## amorphous In-Ga-Zn-O (In:Ga:Zn = 1:2:1), O atom (bonded to 2 Ga and 1 Zn; 3.35 Å from the defect) at an O vacancy (charge +2; the missing O was bonded to 1 In, 2 Ga and 1 Zn; nearest metals In at 2.2 Å, Ga at 2.3 Å, Ga at 2.3 Å, Zn at 2.4 Å and Ga at 3.2 Å)
r2SCAN results
remark: such values missed their lab check; a learned potential made the glass; includes a lasting rearrangement of the glass
quadrupole coupling C_Q of ¹⁷O: 4.81 MHz
field-gradient asymmetry η: 0.48

## AlH(CH3)2* → Al(CH3)2* + H* on Cl-precovered Al/Sc-terminated Al3Sc(111) (8.6 Cl/nm²), periodic surface cell of 1.16 square nanometres
RPBE//rev-vdW-DF2 results
remark: the saddle has no imaginary mode on a rigid slab; the layer rearranges into a higher form than its reference, and a lower one may exist; it binds differently on the clean surface; the top lies below the separated reactants or products
energy of the transition state less that on the clean surface, both relative to the gas: 0.67 eV